An As-on-Fe substitution (next to 4 Fe and 4 Ga) in D03 Fe3Ga (space group Fm-3m) (1-in-24 replacement) was studied in r2SCAN, where its substitution energy E_sub equals 0.79 eV.
Within rVV10, ZrSHBr (space group R3m) is found to have a reciprocal of the direction-averaged inverse hole effective mass of 1.139 m_e, a modulus of rigidity (Hill average) of 25.20 GPa, a VRH Young's modulus of 63.94 GPa, a single-crystal elastic constant C11 of 155.9 GPa and a single-crystal elastic constant C12 of 45.16 GPa.
Within r²SCAN+SOC, a neutral W vacancy in V3WAl2C2 (space group P3m1) (32-atom cell, from the pure elements) (remark: doubtful: it includes the strain energy of another functional's geometry) is found to have an energy of formation of 1.78 eV.
Within r²SCAN+D4, the (110) surface of Cu4Zn4Al (space group I4/mmm) (11.0 Å film) is found to have a calculated energy band gap of 0.00 eV.